LiPt in Pm-3m
functional: MACE-MPA-0 (machine-learned potential)
Hill-averaged shear modulus GH: 48.59 GPa
polycrystalline Young's modulus (Hill): 126.3 GPa
C11: 143.4 GPa
C12: 86.07 GPa
C44: 69.16 GPa
Poisson's ratio νH in the Hill approximation: 0.300

tetragonal CuPb2N2 in I4/mmm
functional: r2SCAN+rVV10
remark: doubtful
D(E) averaged from about 0.2 eV below to about 0.2 eV above EF: 0.303 states/eV per atom

hexagonal WS2 in P63/mmc, uniaxially strained by +2% along [11-20]
functional: PET-OMAD-S+D3(BJ) (machine-learned potential)
lowest zone-centre optic mode frequency (negative when imaginary): 32.71 cm⁻¹

cubic MoAgCsS4 in F-43m
functional: HSEsol
theoretical minimum direct band gap: 2.610 eV